Simulation summary

Compound & Space group & Case & Theory & Remark & Result & lab value \\
\hline
orthorhombic Ir3Co & Imm2, orthorhombic & - & vdW-DF-C09 & - & density of states within about 0.2 eV of the Fermi level 1.208 states/eV per atom; mean Fermi velocity 3.397 10⁵ m/s; spin polarisation near the Fermi level 8.54 %; largest spin moment on one atom 1.629 μB & - \\
C54 TiSi2 & Fddd & (110) surface, 4.1 Å film & PBEsol & - & computed band gap 0.00 eV & bulk TiSi2 (face-centred orthorhombic, Fddd): band gap = 0 eV (a metal, no gap) \\
monoclinic Zr3FeSi3 & C2/m, monoclinic & Ni incorporated on the Si sublattice (Ni_Si) (next to 3 Fe), site fraction 1/18 & PBEsol & doubtful: the result may have an error that comes from the set-up or the analysis & mean distance from the doped site to its 3 nearest neighbours 2.294 Å & - \\
Pd5CuSn2 & Pbam & neutral Sn vacancy, 32-atom cell, from the pure elements & r2SCAN+D3(BJ)-ATM & - & defect formation energy 2.28 eV & - \\
Hf2TlC MAX phase & - & - & HSE03 & - & density of states within about 0.4 eV of the Fermi level 0.224 states/eV per atom & - \\
6R-tantalum disulphide & R3m, rhombohedral & F incorporated on the S sublattice (F_S) (site 4 of 4), site fraction 1/16 & SevenNet-0 (machine-learned potential) & doubtful: it includes the strain energy of another functional's geometry & substitution energy -1.88 eV & - \\
triclinic NbWS4 & P1, triclinic & neutral H at an interstitial site (H_i), 36 atoms per supercell, pure elements as reference & r2SCAN+D3(BJ) & - & defect formation energy -0.15 eV & - \\
rhombohedral Zr3VTe8 & R-3m, rhombohedral & 2D sheet, 2 layers thick & r2SCAN+D3(BJ) & - & work function 5.28 eV & - \\